Calculated properties

rhombohedral Pd$_3$IrAs$_8$(0001) surface in R$\bar{3}$, 6.9 Å thin film
functional: GGA-PBEsol
remark: doubtful: the cells may differ in a second way, such as a distortion that only some of them made, so their differences needn't come from the stated change
work function φ: 4.81 eV

hexagonal Ga$_2$Au$_2$Sb(0001) surface in P6$_3$/mmc, 6.4 Å thin film
functional: r²SCAN+SOC
work function φ: 4.34 eV

tetragonal TaHf$_4$N$_4$(001) surface in I4/m, 6.8 Å thin film
functional: WC
work function φ: 2.62 eV

LaCoPO (lanthanum cobalt phosphide oxide), (100)-cut slab, ~10 Å thick
functional: GGA-PBEsol
work function φ: 3.67 eV

rhombohedral ScO (scandium(II) oxide) in R$\bar{3}$m, (11$\bar{2}$0) slab, 13.1 Å thin film
functional: rev-vdW-DF2
work function φ: 2.95 eV

orthorhombic Sn$_2$InAu$_4$(010) surface in Pbam, 5.2 Å thin film
functional: HSE06
work function φ: 4.18 eV

Ti5Rh4Pt in P4/mmm, (110) surface, 8.2 Å film
functional: HSEsol
work function φ: 4.41 eV

orthorhombic NiNbSi(001) surface in Pnma, 7.0 Å thin film
functional: r²SCAN
work function φ: 4.18 eV